Calculated properties

La6GdSe8 [Fm-3m], (001) biaxial strain, ε = -2.4% / PET-OMat-S (machine-learned potential) / mean atomic volume: 28.7 Å³/atom
Fe6In2SnPb3 [Imm2], under 3 GPa / r2SCAN (remark: not the ground state) / maximum first-shell bond length around indium: 2.671 Å / ΔV/V_0: -3.757 %
VCo [Pm-3m], -1.5% [111] uniaxial strain / r²SCAN+SOC / density of states N(E) averaged over approximately E_F ± 0.2 eV: 0.537 states/eV per atom / max. atomic spin moment m_s: 1.462 μB / maximum absolute local orbital moment: 0.038 μB
TaCo4Au [F-43m] / vdW-DF-C09 (remark: doubtful: it includes the strain energy of another functional's geometry) / formation enthalpy: -0.14 eV atom⁻¹
Sc3RuIr2Al3 [P-62m], lattice fixed to that of Sc3RuIr2Ga3 / PBEsol / theoretical VBM–CBM gap: 0.00 eV
Li2GeSe3 [Cc] / r2SCAN / mean distance d_avg of the 4 nearest atoms from the Li site: 2.561 Å
MoRh2Al3 [P4/mmm] / PET-OMat-S (machine-learned potential) (remark: without LO-TO splitting) / highest-frequency Γ mode without LO–TO splitting: 381 cm^-1
rutile VO2 / PBEsol / formation enthalpy: -2.37 eV atom⁻¹ [experimental value: formation enthalpy -713 kJ/mol (tetragonal)]
Ba2IrO6 [Fm-3m] / r2SCAN / formation enthalpy: -1.74 eV atom⁻¹
Sc2PSbO8 [Cmmm] / SevenNet-0 (machine-learned potential) / lowest zone-center optical phonon frequency (negative if imaginary): 122.9 cm^-1
C4Br4S3 [P-1] / r²SCAN+D3(BJ) / G_H: 4.93 GPa / Young's modulus E in the Hill approximation: 12.83 GPa / isotropic Poisson ratio (VRH): 0.301
Ga5N2PAs2 [Imm2] / r2SCAN / mean atomic volume: 17.1 Å³/atom
ordered LiMg0.5Cd0.5Sb [P-4m2] / r2SCAN / hole eff. mass (directional harmonic avg.): 0.214 m0 / G_H: 27.53 GPa / Young's modulus E in the Hill approximation: 67.58 GPa / elastic constant C11: 81.32 GPa / elastic constant C12: 16.65 GPa
C2HgN2Se2 [P2_1/c] / LDA (remark: doubtful: it includes the strain energy of another functional's geometry) / formation enthalpy: 0.44 eV atom⁻¹
ordered Ta1.5Nb0.5Ru [P-1] / r2SCAN / mean atomic volume: 16.5 Å³/atom
TiAl2 [Cmcm] / HSEsol / theoretical VBM–CBM gap: 0.00 eV